{"compound": "triclinic Cs5AuSn4", "space_group": "P-1", "method": "DFT-r2SCAN", "formation enthalpy [eV/atom]": -0.38}
{"compound": "hexagonal Ta2CAs", "space_group": "P6_3/mmc", "method": "DFT-r2SCAN", "density [g/cc]": 13.12, "energy relative to competing phases [meV atom⁻¹]": -1, "cohesive energy [eV/atom]": 7.27, "N(E_F) [per eV per atom]": 0.29}
{"compound": "orthorhombic Fr4InCrCl8", "space_group": "Cmmm", "method": "r2SCAN+U", "largest local moment [μB]": 2.92, "magnetisation μ_0M [T]": 0.00, "magnetic energy difference ΔE = E_other − E_FM (lowest-energy other order) [meV per magnetic atom]": -18}
{"compound": "orthorhombic CaPdIn2", "space_group": "Cmcm", "method": "DFT-r2SCAN", "density [g/cc]": 6.87, "energy relative to competing phases [meV atom⁻¹]": -52, "cohesive energy [eV/atom]": 3.46, "N(E_F) [per eV per atom]": 0.39}